Calculated properties

Within PBEsol on HSE06 geometries, a pair made of a Si vacancy and N incorporated on the C sublattice in 4H-SiC (4H polytype, charge -1, spin 1, on the hexagonal site of C and the quasi-cubic site of Si, about Cs symmetry, nucleus: Si with 4 C at 1.84 to 1.90 Å, 1.84 Å from the atom with the most spin, mean of 2 alike) (remark: the isotropic part lacks core polarization) is found to have an isotropic ²⁹Si hyperfine coupling a of 8.01 MHz and an axial ²⁹Si hyperfine coupling b (A∥ = a + 2b) of -0.66 MHz.
Within r2SCAN on HSE06 geometries, a pair made of Sn on a lattice site and In on a lattice site in Si (charge 0, spin 1/2, about C3v symmetry, nucleus: Si with 4 Si at 2.34 to 2.36 Å, 6.14 Å from the atom with the most spin, mean of 3 alike) (remark: the isotropic part lacks core polarization) is found to have an isotropic ²⁹Si hyperfine coupling a of -10.3 MHz and an axial ²⁹Si hyperfine coupling b (A∥ = a + 2b) of -3.73 MHz.
Si on N's site next to interstitial H in β-Si3N4 (P63/m) (charge +1, spin 1/2, on the N site with 3 Si at a mean 1.74 Å, about Cs symmetry, nucleus: Si with 4 N at 1.70 to 1.83 Å, 4.62 Å from the atom with the most spin) was studied in HSE06 hybrid DFT (remark: this charge is never the stable one; the isotropic part lacks core polarization), where its isotropic ²⁹Si hyperfine coupling a equals -20.7 MHz and its axial ²⁹Si hyperfine coupling b (A∥ = a + 2b) equals -1.67 MHz.
An Au interstitial in alpha-quartz SiO₂ (P3₂21) (charge +2, spin 1/2, about C2 symmetry, nucleus: Si with 4 O at 1.59 to 1.66 Å, 3.33 Å from the atom with the most spin, mean of 2 alike) was studied in r2SCAN on HSE06 geometries (remark: the isotropic part lacks core polarization), where its isotropic ²⁹Si hyperfine coupling a equals 3.63 MHz and its axial ²⁹Si hyperfine coupling b (A∥ = a + 2b) equals -0.28 MHz.